Computed values

According to HISS, monoclinic In$_5$GaP$_6$(100) surface [No. 5] (film thickness 12.3 Å) has a theoretical smallest direct gap of 2.218 eV.
At the r2SCAN50 level, BeHg4S2Se3 [Imm2] shows a theoretical band gap of 2.7 eV.
According to vdW-DF3-opt2, orthorhombic V$_3$W$_2$Mo$_3$(100) surface [No. 71] (film thickness 4.6 Å) has a density of states within about 0.2 eV of the Fermi level of 1.279 states/eV per atom.
At the rev-vdW-DF2 level, hexagonal Sc$_6$RhAs$_2$(10-10) surface [No. 189] (film thickness 19.0 Å) shows a density of states within about 0.2 eV of the Fermi level of 1.220 states/eV per atom.
At the r2SCAN meta-GGA level, tetragonal SrPt$_2$CuGa [No. 119] shows a lattice constant a of 4.216 Å and a lattice constant c of 10.90 Å.
According to SevenNet-0 (machine-learned potential), the point defect P$_{\mathrm{Si}}$ (site 9 of 10) in monoclinic Sn$_3$GeSi$_{10}$ [No. 8] (1 out of 50) has a substitution energy of -0.2 eV.
At the r2SCAN+rVV10 level, Ni substituting for Cu in MgYCu4 [F-43m] (1 in 16) (remark: doubtful) shows a substitution energy of 0.0 eV.
According to DFT (PBEsol), orthorhombic Li$_3$NbO$_4$ [No. 31] has a formation energy of -2.5 eV/atom.